Simulation summary

1. zinc-blende gallium(III) arsenide, nearest-neighbor Ga_As–As_Ga pair, charge +1, spin 1/2, about Cs symmetry, nucleus: As with 3 As at 2.47 Å and 1 Ga at 2.52 Å, part of the defect, 2.52 Å from the atom with the most spin: HSE06 hybrid DFT (remark: probably depends on the cell's size; sensitive to the k-mesh; the isotropic part lacks core polarization; in a test radical the isotropic part was over 25% off the all-electron value) isotropic ⁷⁵As hyperfine coupling a -39.1 MHz, axial ⁷⁵As hyperfine coupling b (A∥ = a + 2b) 0.68 MHz